Ni2NbBO6 (space group Pnma), at 300 K; r²SCAN+U; third-order force as a percentage of the second-order force for classical thermal displacements 13; percent of heat-carrying phonon scattering due to four-phonon processes 3; percentage of κ_lat carried by phonon coherences 5
chalcopyrite zinc silicon nitride, at 600 K; r²SCAN; third-order force as a percentage of the second-order force for classical thermal displacements 18; percent of heat-carrying phonon scattering due to four-phonon processes 8; percentage of κ_lat carried by phonon coherences 1
half-Heusler ZrCoAs, at 300 K; r²SCAN; third-order force as a percentage of the second-order force for classical thermal displacements 11; percent of heat-carrying phonon scattering due to four-phonon processes 8; percentage of κ_lat carried by phonon coherences 1
Mg2MnNbO6 (space group P1), at 600 K; r²SCAN+U; third-order force as a percentage of the second-order force for classical thermal displacements 21; percent of heat-carrying phonon scattering due to four-phonon processes 11; percentage of κ_lat carried by phonon coherences 20
orthorhombic bismuth fluoride, at 300 K; r²SCAN; third-order force as a percentage of the second-order force for classical thermal displacements 18; percent of heat-carrying phonon scattering due to four-phonon processes 13; percentage of κ_lat carried by phonon coherences 32
rock salt strontium monoselenide (space group Fm-3m), at 600 K; r²SCAN+rVV10; third-order force as a percentage of the second-order force for classical thermal displacements 24; percent of heat-carrying phonon scattering due to four-phonon processes 29; percentage of κ_lat carried by phonon coherences 1
CoCrO4 (space group Cmcm), at 600 K; r²SCAN+U; third-order force as a percentage of the second-order force for classical thermal displacements 20; percent of heat-carrying phonon scattering due to four-phonon processes 12; percentage of κ_lat carried by phonon coherences 10
Zn2GeSe4 (space group I-42m), at 600 K; r²SCAN; third-order force as a percentage of the second-order force for classical thermal displacements 26; percent of heat-carrying phonon scattering due to four-phonon processes 17; percentage of κ_lat carried by phonon coherences 4
sarcopside-type Ni3(PO4)2 (space group P21/c), at 600 K; r²SCAN+U; third-order force as a percentage of the second-order force for classical thermal displacements 19; percent of heat-carrying phonon scattering due to four-phonon processes 8; percentage of κ_lat carried by phonon coherences 13
RbScS2 (space group R-3m), at 300 K; r²SCAN; third-order force as a percentage of the second-order force for classical thermal displacements 19; percent of heat-carrying phonon scattering due to four-phonon processes 8; percentage of κ_lat carried by phonon coherences 2
TiAu4 (space group I4/m), at 600 K; r²SCAN; third-order force as a percentage of the second-order force for classical thermal displacements 28; percent of heat-carrying phonon scattering due to four-phonon processes 20; percentage of κ_lat carried by phonon coherences 13
Ti3SiC2 (space group P63/mmc), at 600 K; r²SCAN; third-order force as a percentage of the second-order force for classical thermal displacements 17; percent of heat-carrying phonon scattering due to four-phonon processes 6; percentage of κ_lat carried by phonon coherences 4